According to r2SCAN meta-GGA, Mn2Pt6B [Fm-3m] has a shear modulus of 58 GPa and a Young's modulus of 159 GPa.
At the r²SCAN+rVV10 level, S3Sb4Se3 [P21/m] shows an energy of formation of -0.30 eV/atom.
According to r²SCAN+U, Ca16Cr15SeO48 [P-1] has a density of 4.47 g/cm³ and an energy above competing phases of 54 meV/atom.
According to r²SCAN+U, K2SrV4O12 [P4/nbm] has a net moment of 0.00 μB/atom.
According to the study of adsorption in BEEF-vdW (on RPBE's structures), a LiO6Os2(10-10) slab [P321] has a spread of the adsorption energy of H over BEEF-vdW's ensemble of 0.18 eV, a spread of the adsorption energy of S over BEEF-vdW's ensemble of 0.21 eV and a spread of the adsorption energy of H less that of S over BEEF-vdW's ensemble of 0.15 eV.
According to r2SCAN meta-GGA, Nd2O2Se [P-3m1] has a mean electron mass of 0.63 m_e.
At the r²SCAN, against HSE06's band edges level, interstitial C (C_i) in orthorhombic GaLaO3 [Pnma] shows a defect's donor level, below the conduction-band bottom of 2.15 eV, a defect's acceptor level, above the valence-band top of 3.26 eV and a defect's deepest level, from the nearer band edge of 2.65 eV.
According to a fit to the RPA's screening (on r²SCAN's bands), Ga2Te5 [I4/m] has an inverse range of the screening of 1.16 Å⁻¹.
According to r2SCAN meta-GGA, Au5Mg2 [C2/c] has a shear modulus of 27 GPa and a Young's modulus of 76 GPa.
At the r2SCAN meta-GGA level, a Hf3NZn3(311) slab [Fd-3m] shows a surface energy of 2.06 J/m2.
According to r²SCAN+rVV10, a Br4GeMg(001) slab [P2/m] has a surface energy of 0.10 J/m2.
According to DFT (PBEsol), a SbSc3Te2(01-12) slab [R-3m] has a surface energy of 0.72 J/m2.
According to r2SCAN meta-GGA, chalcopyrite AlAs2Ga has an energy of formation of -0.54 eV/atom.
According to r²SCAN0, SrCaZr7O16 [R3] has a calculated least direct gap of 7.01 eV, a density of 5.47 g/cm³ and an energy above competing phases of 1 meV/atom.
According to r2SCAN meta-GGA, AlCu5 [P-62m] has a mean energy of a set of vacancies of 1.14 eV.
At the r²SCAN+rVV10 level, Ba2GaNi2 [R-3m] (remark: the magnetic order is undecided) shows a largest atomic moment of 0.07 μB, a magnetisation of 0.08 T and a size of the spin polarisation at Fermi level of 0.00 %.
At the band alignment in G0W0 (on r²SCAN's bands) level, a CaMgS2(10-14) slab [R-3m] shows an ionisation energy by G0W0 at the most stable face of 6.35 eV and an electron affinity by G0W0 of 1.60 eV.
At the r²SCAN+rVV10 level, Ag2Ga2STe3 [C2] shows a net moment of 0.00 μB/atom.
According to the study of a defect (r²SCAN, against HSE06's band edges), Cu on Bi's site in Bi12SiO20 [I23] has a defect's formation energy in mid-gap, under the growth that favours it of 1.41 eV.
At the HSE06 hybrid DFT level, CdCo16Ge7O32 [Cm] shows a calculated band gap of 1.62 eV.
According to r2SCAN meta-GGA, the (021) surface of Fe2Ni [Cmcm] has a work function of 3.97 eV.
According to r²SCAN+rVV10, the (010) surface of RbYBr4 [C2/c] has a surface energy of 0.15 J/m2.
According to r2SCAN meta-GGA, K3Ta4O12 [Im-3m] has a density of 6.83 g/cm³, an energy above competing phases of 76 meV/atom, a cohesive energy of 6.42 eV/atom and a states at Fermi level of 0.30 per eV per atom.
At the r2SCAN meta-GGA level, GeNi5Pt6 [Immm] shows a largest atomic moment of 1.00 μB, a magnetisation of 0.42 T, a size of the spin polarisation at Fermi level of 64 % and a lead of parallel spins over the best other order of 21 meV per magnetic atom.
At the r2SCAN meta-GGA level, Ca5V3O13 [P63/m] shows a density of 3.21 g/cm³, an energy above competing phases of 9 meV/atom and a cohesive energy of 5.94 eV/atom.
According to r2SCAN meta-GGA, Cs3Eu4Mo8O32Rb [C2] has a bulk modulus of 39 GPa.
According to r²SCAN+rVV10, Br3La4Te2 [P-3m1] has a density of 5.89 g/cm³, an energy above competing phases of 57 meV/atom, a cohesive energy of 4.74 eV/atom and a states at Fermi level of 0.57 per eV per atom.
According to r2SCAN meta-GGA, O2PbPd [Imma] has an energy of formation of -0.93 eV/atom.
At the r2SCAN meta-GGA level, a Gd2Tl(21-30) slab [P63/mmc] shows a surface energy of 0.98 J/m2.
According to r2SCAN meta-GGA, MnNbPd6 [P4/mmm] (remark: the magnetic order is undecided) has a net moment of 0.58 μB/atom.
According to r2SCAN meta-GGA, the (110) surface of PrEuPd4 [F-43m] has a surface energy of 1.25 J/m2.
According to r2SCAN meta-GGA, AgBS2 [I-42d] has a density of 4.70 g/cm³, an energy above competing phases of 44 meV/atom and a cohesive energy of 4.07 eV/atom.